Calculated properties

* [NiI(H₂O)₅]+ in aqueous media, spin-1 octahedral complex: B3LYP-D4/C-PCM with 12 explicit outer waters mean bond length ⟨Ni–I⟩ 2.859 Å, Ni–water bond distance (avg.) 2.103 Å, nHB donated to outer-shell waters 9, number of solute–outer water hydrogen bonds with the solute as acceptor 5